Computed values

SnTaNbO6 in Cm, +1% biaxial strain in the (001) plane; hybrid DFT (HSE06); softest optical mode frequency at q = 0 (negative if unstable): -75.06 1/cm
BaIn₃Pt in No. 107; DFT (PBEsol); softest optical mode frequency at q = 0 (negative if unstable): 47.11 1/cm
In2Al3N5 in R-3m; DFT (PBEsol); softest optical mode frequency at q = 0 (negative if unstable): 89.31 1/cm; orientation-averaged phonon thermal conductivity at 300 K: 11.29 W m⁻¹ K⁻¹; κ_lat ⊥ c at 300 K: 12.56 W m⁻¹ K⁻¹; lattice thermal conductivity in the c direction at 300 K: 8.741 W m⁻¹ K⁻¹; average κ_L at 300 K (isotopically pure): 11.30 W m⁻¹ K⁻¹
hexagonal diamond Si in P63/mmc, -0.5% uniaxial strain along [0001]; PET-MAD-S 1.6 (machine-learned potential); softest optical mode frequency at q = 0 (negative if unstable): 117.6 1/cm; orientation-averaged phonon thermal conductivity at 300 K: 130.4 W m⁻¹ K⁻¹; κ_lat ⊥ c at 300 K: 130.7 W m⁻¹ K⁻¹; lattice thermal conductivity in the c direction at 300 K: 129.9 W m⁻¹ K⁻¹; average κ_L at 300 K (isotopically pure): 139.6 W m⁻¹ K⁻¹; vs observed: unstrained Si (diamond cubic, Fd-3m): thermal conductivity 150 W/(m K) (300 K); unstrained Si (diamond, Fd-3m): thermal conductivity 1.5 W/(cm K)
CGe₄Si₅ in No. 119, at p = 6 GPa; DFT (r2SCAN); softest optical mode frequency at q = 0 (negative if unstable): 78.54 1/cm
CuRhTe₄ in No. 10, at p = 4 GPa; MACE-MPA-0 (machine-learned potential); softest optical mode frequency at q = 0 (negative if unstable): 62.66 1/cm
CaCoO₈S₂ in No. 12; DFT (r2SCAN); softest optical mode frequency at q = 0 (negative if unstable): -44.05 1/cm
CdK₂S₄Si in No. 121; PET-OMAD-S (machine-learned potential); softest optical mode frequency at q = 0 (negative if unstable): 74.35 1/cm
half-Heusler GeNiZr; SG4; softest optical mode frequency at q = 0 (negative if unstable): 220.2 1/cm; extraordinary minus ordinary refractive index: 0.000
Rh2IrAl3 in P4/mmm; PET-OMAD-S (machine-learned potential); softest optical mode frequency at q = 0 (negative if unstable): 101.0 1/cm
ordered WVSi₁.₅Ge₀.₅ in No. 6; DFT (PBEsol); softest optical mode frequency at q = 0 (negative if unstable): 76.71 1/cm; electron-phonon coupling strength λ: 0.361; electron mean free path at 300 K: 5.400 nm
AsGaHgS in No. 160; DFT (LDA); softest optical mode frequency at q = 0 (negative if unstable): 35.18 1/cm
Co₂FeNiZr₈ in No. 89; DFT (r2SCAN); softest optical mode frequency at q = 0 (negative if unstable): 73.26 1/cm
ThCr2Si2-type Co₂Si₂Sr in No. 139, under biaxial strain of -0.5% in the (001) plane; hybrid DFT (HSE06); softest optical mode frequency at q = 0 (negative if unstable): 154.8 1/cm
Sc2ZnAl in P4/mmm; DFT (r2SCAN); softest optical mode frequency at q = 0 (negative if unstable): 151.5 1/cm
CoPdRh₂ in No. 119; DFT (PBEsol); softest optical mode frequency at q = 0 (negative if unstable): 162.2 1/cm
ordered In₀.₈Ga₀.₂Sb in No. 82; PET-MAD-S 1.6 (machine-learned potential); softest optical mode frequency at q = 0 (negative if unstable): 53.42 1/cm
Ca3PBr3 in Pm-3m; r²SCAN+D3(BJ)-ATM; softest optical mode frequency at q = 0 (negative if unstable): 43.91 1/cm; ⟨ε_∞⟩: 4.497; direction-averaged n(0): 2.120; extraordinary minus ordinary refractive index: 0.000
CuSr₂ in No. 58; DFT (r2SCAN); softest optical mode frequency at q = 0 (negative if unstable): 35.98 1/cm
CuGa₂LiSe₄ in No. 121; DFT (r2SCAN); softest optical mode frequency at q = 0 (negative if unstable): 71.07 1/cm
GdPdSb in No. 216; PET-OMat-S (machine-learned potential); softest optical mode frequency at q = 0 (negative if unstable): 128.5 1/cm
Ag₃Au₂ in No. 166, using the Ni₂Ag₃ cell parameters; DFT (PBEsol); softest optical mode frequency at q = 0 (negative if unstable): 53.68 1/cm
MgHg2ZnS4 in R3m; PET-OMat-S (machine-learned potential); softest optical mode frequency at q = 0 (negative if unstable): 24.04 1/cm; orientation-averaged phonon thermal conductivity at 300 K: 2.485 W m⁻¹ K⁻¹; κ_lat ⊥ c at 300 K: 3.104 W m⁻¹ K⁻¹; lattice thermal conductivity in the c direction at 300 K: 1.247 W m⁻¹ K⁻¹; average κ_L at 300 K (isotopically pure): 2.523 W m⁻¹ K⁻¹
Hf₂Hg₃In₆La in No. 12; DFT (r2SCAN); softest optical mode frequency at q = 0 (negative if unstable): 39.95 1/cm